Q: What does r2SCAN+rVV10 give for orthorhombic Ga3B2P5 [No. 44]?
A: The directionally averaged hole effective mass (harmonic mean) is 0.244 mₑ.

Task: estimate the r2SCAN-L result for rhombohedral CaSrNH [No. 160].
Answer: volume per atom 17.7 Å^3/atom

Q: What does PBEsol give for NbWPd2 [Pmmm]?
A: The formation energy is -0.14 eV per atom.

Q: What does r2SCAN give for wurtzite cadmium sulfide [No. 186] (ε_biax = +1.5% in the (0001) plane)?
A: The energy relative to the unstrained structure is 2.927 meV per atom and the mean in-plane stress (negative in compression) is 1.367 GPa.

Q: What does PET-MAD-S 1.6+D3(BJ) (machine-learned potential) give for orthorhombic AtCl3 [No. 36] (remark: without LO-TO splitting)?
A: The highest Γ-point phonon frequency is 304 cm⁻¹.

Task: estimate the r2SCAN result for orthorhombic magnesium aluminate [No. 74].
Answer: wavenumber of the lowest-lying optical phonon at the Brillouin zone centre (negative if imaginary) 237.7 cm⁻¹, κ_l,avg (300 K) 47.50 W m⁻¹ K⁻¹ and κ_l,avg (300 K, no isotope scattering) 48.38 W m⁻¹ K⁻¹
When MgAl2O4 (Fd-3m) is measured, the thermal conductivity is 15 W/(m K) (ceramic).

Task: estimate the EAM (force field) result for orthorhombic Pt5PdAg2 [No. 38].
Answer: arithmetic mean of the Voigt and Reuss shear moduli 57.81 GPa, Young's modulus (Voigt–Reuss–Hill average) 160.2 GPa, Γ-point frequency of the computational cell's topmost phonon branch 209.6 cm⁻¹, energy of mixing ΔE_mix (reference states: Ag3Pt5 and Pd3Pt5, both in space group Amm2) 0.623 meV per atom, Voigt-Reuss-Hill Poisson ratio ν_VRH 0.385 and longitudinal sound speed in the polycrystalline material 4.176 km s⁻¹

Q: What does PBEsol give for cubic InIrFeHf [No. 216] (ε_biax = -1.2% in the (110) plane)?
A: The density of states N(E) averaged over approximately E_F ± 0.2 eV is 0.247 states/eV per atom, the average Fermi velocity is 2.452 10⁵ m/s, the energy relative to the unstrained structure is 5.546 meV per atom and the mean in-plane stress (negative in compression) is -4.831 GPa.

Task: estimate the r2SCAN+D3(BJ) result for zinc-blende magnesium selenide [No. 216] (ε_biax = +3% in the (001) plane).
Answer: theoretical VBM–CBM gap 3.21 eV
Measurements on unstrained MgSe (zinc blende, F-43m) find a band gap of 4.05 eV (300 K).

Q: What does PET-MAD-S 1.6 (machine-learned potential) give for tetragonal cadmium germanium nitride [No. 122]?
A: The wavenumber of the lowest-lying optical phonon at the Brillouin zone centre (negative if imaginary) is 118.4 cm⁻¹.

Q: What does PBEsol0+SOC give for Pb3SnS4 [R-3m] (remark: doubtful: the k-mesh, or the interpolation on it, may be too coarse)?
A: The theoretical VBM–CBM gap is 0.25 eV.

Task: estimate the PBEsol result for tetragonal Al2Co2LaB [No. 123].
Answer: density of states N(E) averaged over approximately E_F ± 0.2 eV 0.588 states/eV per atom, spin polarization near the Fermi level 16.54 %, arithmetic mean of the Voigt and Reuss shear moduli 78.66 GPa, Young's modulus (Voigt–Reuss–Hill average) 194.8 GPa, elastic stiffness coefficient c11 275.4 GPa and elastic stiffness coefficient c12 51.11 GPa